formula & symmetry & case & functional & remark & density of states within about 0.2 eV of the Fermi energy [states/eV per atom] \\
\hline
PtInAl & F-43m, cubic & (1 1 0) surface plane, 6.6 Å thin film & PBE & doubtful & 0.566 \\
TiNbAlC & P-3m1, trigonal & (11-20) surface plane, 7.7 Å thin film & r2SCAN & - & 0.599 \\